Calculated properties

When Pd₉ZnIn₂ (P4/mmm) is calculated with r2SCAN meta-GGA, the real part of the dielectric function at 633 nm is -11 and the imaginary dielectric function ε_2(633 nm) is 27.

We ran r2SCAN meta-GGA on LaRhGe2 (Immm) and found that its real part of the dielectric function at 633 nm is 6.2 and its imaginary dielectric function ε_2(633 nm) is 16.

We ran r2SCAN meta-GGA on PrMg₁₂ (I4/mmm) and found that its real part of the dielectric function at 633 nm is -26 and its imaginary dielectric function ε_2(633 nm) is 25.

When Zr₂Ru₁₂P₇ (P6̄) is calculated with r2SCAN meta-GGA, the real part of the dielectric function at 633 nm is 11 and the imaginary dielectric function ε_2(633 nm) is 28.

We ran r²SCAN+rVV10 on Sn₄SbP₂ (R3̄m) and found that its real part of the dielectric function at 633 nm is -24 and its imaginary dielectric function ε_2(633 nm) is 39.

We ran r2SCAN meta-GGA on La₅YAl₆ (Immm) and found that its real part of the dielectric function at 633 nm is -5.2 and its imaginary dielectric function ε_2(633 nm) is 24.

We ran r2SCAN meta-GGA on Rh₂IrPt₂ (Immm) and found that its real part of the dielectric function at 633 nm is -32 and its imaginary dielectric function ε_2(633 nm) is 29.

When YMg₅Rh₂ (Immm) is calculated with r2SCAN meta-GGA, the real part of the dielectric function at 633 nm is -11 and the imaginary dielectric function ε_2(633 nm) is 12.